We ran LAK on r2SCAN geometries on SiGe (F-43m) with B on 0.926% of the Ge sites (2.2×10²⁰ cm⁻³) (ordered alloy, periodic array of neutral dopants, at the undoped r2SCAN lattice, no spin-orbit coupling) (remark: the same calculation in HSE06 missed its lab check) and found that its theoretical change in the band gap on doping (between the host-like band edges) is -0.008 eV.
When Sr-substituted ZnO (P63mc, Zn-site dopant fraction 2.78%, dopant concentration 1.2×10²¹ cm⁻³) (periodic array of neutral dopants, at the undoped r2SCAN lattice, no spin-orbit coupling) is calculated with LAK on r2SCAN geometries (remark: the same calculation in HSE06 missed its lab check), the theoretical change in the band gap on doping (between the host-like band edges) is 0.076 eV.
When β-Ga₂O₃:Al (C2/m) with [Al] = 3.2×10²¹ cm⁻³ (8.33% of the Ga sites) (periodic array of neutral dopants, site beside 6 O, at the undoped r2SCAN lattice, site symmetry m, no spin-orbit coupling) is calculated with r2SCAN meta-GGA (remark: the same calculation in HSE06 missed its lab check; another form is close in energy, and other methods may prefer it), the theoretical change in the band gap on doping (between the host-like band edges) is 0.055 eV.
We ran r2SCAN meta-GGA on InGaZnO₄:Y (R3m, 25% substitution on the Ga site, [Y] = 3.1×10²¹ cm⁻³) (crystal with Ga and Zn in separate layers, periodic array of neutral dopants, at the undoped r2SCAN lattice, no spin-orbit coupling) (remark: the same calculation in HSE06 missed its lab check) and found that its theoretical change in the band gap on doping (between the host-like band edges) is 0.182 eV.
When InGaZnO₄:H (R3m, 2.78% substitution on the O site, [H] = 1.4×10²¹ cm⁻³) (crystal with Ga and Zn in separate layers, periodic array of neutral dopants, site beside 1 Ga and 3 Zn, at the undoped r2SCAN lattice, site symmetry m, no spin-orbit coupling) is calculated with HSE06 on r2SCAN geometries (remark: this method missed its lab check), the theoretical change in the band gap on doping (between the host-like band edges) is 0.146 eV.
When InGaZnO₄:Ti (R3m, 11.1% substitution on the In site, [Ti] = 1.4×10²¹ cm⁻³) (crystal with Ga and Zn in separate layers, periodic array of neutral dopants, at the undoped r2SCAN lattice, no spin-orbit coupling) is calculated with LAK on r2SCAN geometries (remark: the same calculation in HSE06 missed its lab check; its carriers are neither clearly free nor bound), the theoretical change in the band gap on doping (between the host-like band edges) is 0.087 eV.
When InGaZnO₄:Lu (R3m, 25% substitution on the Ga site, [Lu] = 3.1×10²¹ cm⁻³) (crystal with Ga and Zn in separate layers, periodic array of neutral dopants, at the undoped r2SCAN lattice, no spin-orbit coupling) is calculated with LAK on r2SCAN geometries (remark: the same calculation in HSE06 missed its lab check), the theoretical change in the band gap on doping (between the host-like band edges) is 0.171 eV.
When 3C-SiC:Ga (F-43m, 0.926% of C sites, [Ga] = 4.5×10²⁰ cm⁻³) (periodic array of neutral dopants, at the undoped r2SCAN lattice, no spin-orbit coupling) is calculated with TASK on r2SCAN geometries (remark: not checked against measurements), the theoretical change in the band gap on doping (between the host-like band edges) is 0.083 eV.
We ran TASK on r2SCAN geometries on SiGe (space group F-43m) doped with 2.2×10²⁰ cm⁻³ B occupying 0.926% of the Si sublattice (ordered alloy, periodic array of neutral dopants, at the undoped r2SCAN lattice, no spin-orbit coupling) (remark: the same calculation in HSE06 missed its lab check) and found that its theoretical change in the band gap on doping (between the host-like band edges) is -0.011 eV.
We ran r2SCAN meta-GGA on InP (space group F-43m) doped with 6.1×10²⁰ cm⁻³ Ge occupying 3.12% of the P sublattice (periodic array of neutral dopants, at the undoped r2SCAN+rVV10 lattice, no spin-orbit coupling) (remark: the same calculation in HSE06 missed its lab check) and found that its theoretical change in the band gap on doping (between the host-like band edges) is -0.106 eV.
We ran LAK on r2SCAN geometries on 3C-SiC:Bi (F-43m, 0.926% of Si sites, [Bi] = 4.5×10²⁰ cm⁻³) (periodic array of neutral dopants, at the undoped r2SCAN lattice, no spin-orbit coupling) (remark: the same calculation in HSE06 missed its lab check) and found that its theoretical change in the band gap on doping (between the host-like band edges) is -0.011 eV.
When GaAs (space group F-43m) doped with 6.9×10²⁰ cm⁻³ C occupying 3.12% of the As sublattice (periodic array of neutral dopants, at the undoped r2SCAN lattice, no spin-orbit coupling) is calculated with HSE06 on r2SCAN geometries (remark: this method missed its lab check), the theoretical change in the band gap on doping (between the host-like band edges) is -0.183 eV.
We ran r2SCAN meta-GGA on InGaZnO₄:Zr (R3m, 11.1% substitution on the Zn site, [Zr] = 1.4×10²¹ cm⁻³) (crystal with Ga and Zn in separate layers, periodic array of neutral dopants, at the undoped r2SCAN lattice, no spin-orbit coupling) (remark: the same calculation in HSE06 missed its lab check) and found that its theoretical change in the band gap on doping (between the host-like band edges) is 0.149 eV.
When Al-substituted ZnO (P63mc, Zn-site dopant fraction 6.25%, dopant concentration 2.6×10²¹ cm⁻³) (periodic array of neutral dopants, at the undoped r2SCAN lattice, no spin-orbit coupling) is calculated with TASK on r2SCAN geometries (remark: the same calculation in HSE06 missed its lab check), the theoretical change in the band gap on doping (between the host-like band edges) is -0.151 eV.
When Sn-doped Si₃Ge (P-4m2, 2.08% of Si sites substituted, 7.5×10²⁰ cm⁻³) (ordered alloy, periodic array of neutral dopants, site beside 2 Si and 2 Ge, at the undoped r2SCAN lattice, site symmetry mm2, no spin-orbit coupling) is calculated with LAK on r2SCAN geometries (remark: the same calculation in HSE06 missed its lab check; another form is close in energy, and other methods may prefer it), the theoretical change in the band gap on doping (between the host-like band edges) is -0.033 eV.
When InP (space group F-43m) doped with 7.3×10²⁰ cm⁻³ S occupying 3.7% of the P sublattice (periodic array of neutral dopants, at the undoped r2SCAN+rVV10 lattice, no spin-orbit coupling) is calculated with LAK on r2SCAN geometries (remark: the same calculation in HSE06 missed its lab check), the theoretical change in the band gap on doping (between the host-like band edges) is -0.099 eV.
We ran HSE06 on r2SCAN geometries on In-site-doped In₂O₃ (Ia-3) with [Sc]/([Sc] + [In]) = 3.12% (9.5×10²⁰ cm⁻³) (periodic array of neutral dopants, site beside 6 O, at the undoped r2SCAN lattice, site symmetry 2, no spin-orbit coupling) (remark: this method missed its lab check; another form is close in energy, and other methods may prefer it) and found that its theoretical change in the band gap on doping (between the host-like band edges) is 0.092 eV.
We ran TASK on r2SCAN geometries on InGaZnO₄:Si (R3m, 25% substitution on the In site, [Si] = 3.1×10²¹ cm⁻³) (crystal with Ga and Zn in separate layers, periodic array of neutral dopants, at the undoped r2SCAN lattice, no spin-orbit coupling) (remark: the same calculation in HSE06 missed its lab check) and found that its theoretical change in the band gap on doping (between the host-like band edges) is -0.370 eV.
We ran HSE06 on r2SCAN geometries on GaAs:Si (F-43m, [Si] = 1.4×10²¹ cm⁻³, 6.25% of the As sublattice) (periodic array of neutral dopants, at the undoped r2SCAN lattice, no spin-orbit coupling) (remark: this method missed its lab check) and found that its theoretical change in the band gap on doping (between the host-like band edges) is -0.004 eV.
When β-Ga2O3 (C2/m) with F on 2.78% of the O sites (1.6×10²¹ cm⁻³) (periodic array of neutral dopants, site beside 3 Ga (1 of them tetrahedral), at the undoped r2SCAN lattice, site symmetry m, no spin-orbit coupling) is calculated with r2SCAN meta-GGA (remark: the same calculation in HSE06 missed its lab check; another form is close in energy, and other methods may prefer it), the theoretical change in the band gap on doping (between the host-like band edges) is -0.091 eV.
When InGaZnO₄:Zr (R3m, 11.1% substitution on the Ga site, [Zr] = 1.4×10²¹ cm⁻³) (crystal with Ga and Zn in separate layers, periodic array of neutral dopants, at the undoped r2SCAN lattice, no spin-orbit coupling) is calculated with HSE06 on r2SCAN geometries (remark: this method missed its lab check), the theoretical change in the band gap on doping (between the host-like band edges) is -0.028 eV.
When SiGe (space group F-43m) doped with 2.2×10²⁰ cm⁻³ Sb occupying 0.926% of the Ge sublattice (ordered alloy, periodic array of neutral dopants, at the undoped r2SCAN lattice, no spin-orbit coupling) is calculated with r2SCAN meta-GGA (remark: the same calculation in HSE06 missed its lab check), the theoretical change in the band gap on doping (between the host-like band edges) is -0.009 eV.
We ran HSE06 on r2SCAN+rVV10 geometries on hexagonal WS₂ (2H, P63/mmc) with 6.25% Br occupancy of the S site (2.3×10²¹ Br atoms/cm³) (bulk layered crystal, periodic array of neutral dopants, at the undoped r2SCAN+rVV10 lattice, no spin-orbit coupling) (remark: this method missed its lab check) and found that its theoretical change in the band gap on doping (between the host-like band edges) is -0.292 eV.
We ran TASK on r2SCAN geometries on Ga-site-doped InGaZnO₄ (R3m, Al/(Al + Ga) = 4 at.%, N_Al = 4.9×10²⁰ cm⁻³) (crystal with Ga and Zn in separate layers, periodic array of neutral dopants, at the undoped r2SCAN lattice, no spin-orbit coupling) (remark: the same calculation in HSE06 missed its lab check) and found that its theoretical change in the band gap on doping (between the host-like band edges) is 0.025 eV.